Simulation summary

When SiF2I2 adsorbed on Si-terminated NbSi2(10-12) is calculated with rev-vdW-DF2, the shortest bond from adsorbate I to surface Nb is 3.05 Å, the F-Si bond length within the adsorbate is 1.59 Å and the longest Si-I bond length within the adsorbate is 2.51 Å.